Simulation summary

Formula  Space group  Case  Method  Result
wurtzite GaN  P63mc  In on Ga's site next to Li on Ga's site, charge 0, spin 1, about C1 symmetry, nucleus: Ga with 4 N at 1.92 to 1.95 Å, 1.95 Å from the atom with the most spin  HSE06  ⁶⁹Ga quadrupole coupling constant 13.5 MHz; asymmetry of the EFG tensor 0.55; Voronoi spin population of the atom -0.005 electrons; s contribution to the site's PAW-sphere spin magnetisation -0.006 electrons; N_p↑ − N_p↓ in the atom's PAW sphere -0.010 electrons; N_d↑ − N_d↓ in the atom's PAW sphere 0.010 electrons
monoclinic Ga2O3  -  pair made of silicon on the gallium site and zinc on the gallium site, charge +1, spin 1/2, on the Ga site with 4 O at a mean 1.84 Å and the Ga site with 4 O at a mean 1.84 Å, about C1 symmetry, nucleus: Ga with 6 O at 1.93 to 2.07 Å, 2.03 Å from the atom with the most spin  r²SCAN on HSE06 geometries  ⁶⁹Ga quadrupole coupling constant 11.0 MHz; Voronoi spin population of the atom -0.006 electrons
monoclinic InGaZnO4  P2/m, monoclinic  pair made of lithium on the zinc site and lithium on the zinc site, Ga and Zn ordered in rows, charge -1, spin 1/2, about Cs symmetry, nucleus: Ga with 5 O at 1.88 to 2.12 Å, 1.89 Å from the atom with the most spin  HSE06  ⁶⁹Ga quadrupole coupling constant -6.58 MHz; asymmetry of the EFG tensor 0.72; Voronoi spin population of the atom -0.011 electrons; s contribution to the site's PAW-sphere spin magnetisation -0.006 electrons; N_p↑ − N_p↓ in the atom's PAW sphere -0.011 electrons; N_d↑ − N_d↓ in the atom's PAW sphere 0.001 electrons